At the r2SCAN ΔSCF on r2SCAN+rVV10 geometries level, a C atom (bonded to 3 H and Si; one of 3 alike) of intact adsorbed SiMe3(OMe) on amorphous Al2O3 surface at a coverage of 7.2 OH per nm² (coverage 0.90 per nm²) (remark: not checked against measurements; one small patch, and a learned potential made the glass; the surface is metastable, as it has a lower form) shows a core-level C 1s binding-energy shift (relative to C bonded to 3 H and Si in gaseous SiMe3(OMe)) of 0.03 eV, an initial-state part of the C 1s shift (relative to C bonded to 3 H and Si in gaseous SiMe3(OMe)) of 0.77 eV and a final-state (screening) part of the C 1s shift (relative to C bonded to 3 H and Si in gaseous SiMe3(OMe)) of -0.74 eV.
According to HISS, an interstitial O2 molecule in amorphous In-Ga-Zn oxide (In:Ga:Zn = 2:1:1) (at a site beside a void where it rests at charge 0 as a triplet O2 molecule, with O bonded to In at 2.61 Å, and O bonded to Zn at 2.30 Å) (remark: a learned potential made the glass; not checked against measurements, and a related check on crystals missed; one site in one model; includes a lasting rearrangement of the glass) has a transition level (0/2-) below Ec of 1.26 eV, an acceptor level (0/-) below Ec of 1.48 eV and a double acceptor level (-/2-) below Ec of 1.03 eV.
At the ωB97M-V//r2SCAN+rVV10 level, butanethiol adsorbed on Si0.5Ge0.5(100)-(2×1):H (1 H per dimer atom) (1.22 nm² cell) (remark: not checked against measurements; one random arrangement of the alloy) shows an energy change on adsorption of the intact molecule (negative if bound) of -0.49 eV.
At the rev-vdW-DF2 level, SiFI2 on Si-terminated RhSi(011) in the MnP structure, indexed with b < a < c (remark: this method missed its lab check; some starts fell apart, so it may be short-lived) shows a reaction energy of formation from gaseous HF, SiH4, HI and H2 of -4.23 eV.
At the r2SCAN ΔSCF on r2SCAN+rVV10 geometries level, a C atom (bonded to H and 2 N) of intact adsorbed 1,2,4-triazole on clean Mo(110) (coverage 0.89 per nm²) (remark: not checked against measurements) shows a core-level C 1s binding-energy shift (relative to C bonded to H and 2 N in gaseous triazole, 1.32 and 1.36 Å from its heavy neighbours, after adding the adsorbate-free surface's work function) of -1.71 eV, an initial-state part of the C 1s shift (relative to C bonded to H and 2 N in gaseous triazole, 1.32 and 1.36 Å from its heavy neighbours, after adding the adsorbate-free surface's work function) of 1.85 eV and a final-state (screening) part of the C 1s shift (relative to C bonded to H and 2 N in gaseous triazole, 1.32 and 1.36 Å from its heavy neighbours, after adding the adsorbate-free surface's work function) of -3.56 eV.
According to r²SCAN, a Ga atom (bonded to 5 O at 1.84 to 2.10 Å) in amorphous multicomponent oxide with In, Ga and Zn cations in a mole ratio of 4:2:3 (defect-free, quenched sample 1) (remark: such values missed their lab check; a learned potential made the glass; the sign means little, as η is near 1) has a ⁷¹Ga C_Q of 8.3 MHz and an asymmetry ηQ of the quadrupole coupling tensor of 0.91.
At the scalar-relativistic r2SCAN level, the arsenic–selenium neutral-atom pair in isolation (lowest electronic state found, spin-unrestricted) shows a net number of unpaired electrons at 0.6 Å of 3, a net number of unpaired electrons at 0.7 Å of 1, a net number of unpaired electrons at 0.8 Å of 1, a net number of unpaired electrons at 0.9 Å of 1, a net number of unpaired electrons at 1 Å of 1 and a net number of unpaired electrons at 1.1 Å of 1.
At the r2SCAN+rVV10 level, a vacuum-separated HfO2 (111) slab containing 5 cation planes and constructed from the non-centrosymmetric orthorhombic structure (space group Pca2_1) (polar axis c, with 2 H2O taken up on each face per 45 Å² cell) (remark: not checked against measurements; sensitive to the arrangement of H) shows a difference in vacuum energy level, positively poled face minus negatively poled face of -1.64 eV and an ionisation energy minus that of the adsorbate-free film (taken from the bulk valence band edge, mean of both sides) of -0.16 eV.
At the HSE06 level, a regular Si-Si bond with added NH near the interface of SiO2 on Si(001) (model 2) (1.9 Å into the Si from interface 1) (remark: one site in one model; a lower structure may be missing; not checked against measurements) shows a passivation reaction energy (negative if exothermic) exchanging atoms with N2 molecules and H2 molecules (Fermi level at mid-gap of Si) of -1.79 eV and a passivation reaction energy (negative if exothermic) from NH3, releasing H2 (Fermi level at mid-gap of Si) of -0.68 eV.
According to r²SCAN, a free-standing (100) nanofilm (thickness 0.72 nm) of nickel monoaluminide (Pm-3m, no. 221) (5 atomic layers, both faces Al-terminated, with 6.1 H atoms/nm² adsorbed in an ordered layer on the top face, 300 K, current along [011]) (remark: not checked against measurements; for the clean film: a slightly lower magnetic state may exist) has a ballistic conductance normalized to the clean-film value in the same crystallographic direction of 0.661.
According to rev-vdW-DF2, CHCHCO adsorbed on Ni(111) has an adsorbate net charge from Bader charge analysis of -0.81 e, a Δφ on adsorption at 0.85 nm² per adsorbate of -0.29 eV and a highest-frequency harmonic mode of the adsorbate of 3009 1/cm.
According to rev-vdW-DF2//r2SCAN+rVV10, RuO4 adsorbed on a full inhibitor layer of HCOOH (bound by HCOOH + OH* → CHO2* + H2O; 1.4 per nm²) on methylated amorphous SiO2 as a model for SiOCH, with 2.8 Si–CH3 nm⁻² and 1.4 OH nm⁻² (1.45 nm² cell) (remark: not checked against measurements; one patch of a glass that a learned potential made; the slab may have a lower form) has an energy change on adsorption of the intact molecule (negative if bound) of -0.39 eV.
At the PBEsol level, half-Heusler MgAuSn (F-43m) (remark: not checked against measurements) shows a λe-ph of 0.298, a λtr of 0.278 and an ω_log of 11.7 meV.
At the r2SCAN+rVV10 level, SiH4 on a GaN(0001) slab with OH on three out of four top Ga atoms and H2O on the others (coverage 0.95 per nm², intact) (remark: the slab has an unscreened polarization field; the surface is metastable, as it has a lower form; at best metastable, as a reacted form is lower in r2SCAN+rVV10) shows a deformation energy of the surface of 0.00 eV, a ΔE_def of the adsorbate of 0.00 eV, an adsorbate-surface interaction energy relative to the deformed fragments of -0.21 eV, a non-local van der Waals contribution to the adsorption energy of -0.12 eV, a change in zero-point vibrational energy on adsorption of 0.04 eV and a largest harmonic wavenumber of the adsorbed species of 2251 1/cm.
According to scalar-relativistic CCSD(T), the titanium–strontium neutral-atom pair in isolation (lowest electronic state found, spin-unrestricted) (remark: unlike r2SCAN's) has a net number of unpaired electrons at 1.8 Å of 0.00 and a net number of unpaired electrons at 2 Å of 0.00.
At the r2SCAN+rVV10//rev-vdW-DF2 level, the reaction RuH(PF2)(PF3)2* → RuH(PF3)2* + PF2* on Ru(0001) (remark: the same calculation in rev-vdW-DF2 missed its lab check; the saddle has no imaginary mode on a rigid slab; an earlier saddle may be higher) shows a reaction barrier measured from the adsorbed reactant of 0.72 eV.